Crystal, Space group, System, Theory, Result
beta-quartz silicon dioxide, -, +1.6% axial strain along [0001] at fixed cross-section, non-SCC DFTB (tight binding), ΔE vs. the undeformed cell 2.198 meV per atom; uniaxial stress σ (positive in tension) 3.358 GPa
MnAu2Ga, Pmmm, -, DFT (PBEsol), net magnetic moment μ 0.0 Bohr magnetons per atom
MoRu5, Cmmm, under 6 GPa pressure, DFT (PBEsol), reflectivity R(λ = 589 nm) 71.20 %; RI at 589 nm 3.639; RI at 193 nm 0.752
ordered Hg0.4Zn0.6Se0.8Te0.2, Imm2, -, r2SCAN meta-GGA, cell parameter a 4.186 Å; length of lattice vector b 4.206 Å; lattice parameter c 30.06 Å; mass per unit volume 6.530 g/cc; average distance from each atom to its closest neighbor 2.551 Å
As2SSe2, R-3m, uniaxial strain ∥ [11-20]: +1.2%, TM, effective mass of electrons 0.15 m_e
sodium monouranate (Na2UO4), Pbam, shear strain of +1.5% between the [100] and [010] directions, PET-OMat-S (machine-learned potential), ΔE vs. the undeformed cell 0.254 meV per atom; shearing stress (τ) 0.387 GPa
ordered Be2ZnSe2.5Te0.5, P3m1, biaxially strained by +0.5% in the (0001) plane, evGW0@r2SCAN, computed electronic band gap 3.4 eV
Fr2AsOF5, I4mm, uniaxial strain ∥ [110]: -0.8%, HISS, computed electronic band gap 6.1 eV
Nb2Co2GaBi, I-42d, -, DFT-LDA, computed direct band gap 0.886 eV
D019 V3Sn, P63/mmc, -1.5% biaxial strain in the (0001) plane, SG4, electronic DOS in a window of about ±0.2 eV centered on the Fermi energy 1.389 states/eV per atom; ΔE vs. the undeformed cell 6.658 meV per atom; average in-plane stress (σxx + σyy)/2 (tensile > 0) -4.614 GPa
Sn2Te3, R-3m, -, r2SCAN+rVV10, cell parameter a 4.232 Å; lattice parameter c 30.83 Å; mass per unit volume 6.461 g/cc; average distance from each atom to its closest neighbor 2.995 Å; distance from tin to the closest atom in its first coordination shell 2.959 Å; distance from Sn to its farthest first-shell neighbor 3.136 Å
Zr3Ti3CoSeS, P-6, -, SG4, computed electronic band gap 0.0 eV